Calculated properties

DFT (PBEsol) gives a neutral vacancy on the Te sublattice (V_{Te}) (next to 3 Ca and 3 Mn) in trigonal calcium manganese telluride (CaMn2Te3) (No. 164) (24 atoms/cell) (remark: not the ground state) a density of states within about 0.4 eV of the Fermi level of 0.417 states/eV per atom, a spin polarisation near the Fermi level of -34.64 %, a net spin moment of the cell of 37.34 μB and a largest spin moment on one atom of 4.256 μB.

DFT (LDA) gives a neutral vacancy on the Ge sublattice (V_{Ge}) in A15 Nb3Ge (32 atoms/cell) (remark: doubtful: the average over energy may be far from the value at the Fermi level itself, and can even change the other way) a density of states within about 0.4 eV of the Fermi level of 1.088 states/eV per atom.